PBEsol on HSE06 geometries predicts that boron on the carbon site next to germanium on the silicon site (B_C–Ge_Si) in 4H-SiC [P63mc] (4H polytype, charge 0, spin 1/2, on the hexagonal site of Si and the quasi-cubic site of C, about C1 symmetry, nucleus: Si with 4 C at 1.88 to 1.89 Å, 4.81 Å from the atom with the most spin) has a local spin population from Voronoi analysis of 0.011 electrons.